## otherwise H-passivated Si(001)-(2 × 1) surface, reaction CH2CH(CH3)2* → H* + CH2C(CH3)2(g) (β-hydride elimination; the group's β H atom goes to the Si atom that bore the alkyl) at the two atoms of one dimer (Si-CH2CH(CH3)2 and Si-H), computational cell spanning 2.36 nm^2
HSE06-D3(BJ)//r2SCAN+rVV10 results
remark: its k-points omit Γ, so the gap may be too wide
slab ε$_{LUMO}$ referenced to the vacuum level (after the step, any evolved gas removed): -3.22 eV

## hydroxylated α-cristobalite SiO$_{2}$(101) (4.9 OH/nm², single silanols), etch step (*O)3SiCl + H2O(g) → (*O)3Si(OH) + HCl(g) (H2O replacing Cl), lateral cell size: 1.63 nm²
HSE06-D3(BJ)//r2SCAN+rVV10 results
position of the slab's lowest empty electronic level after the step and loss of any gaseous product (vacuum level set to zero): -1.45 eV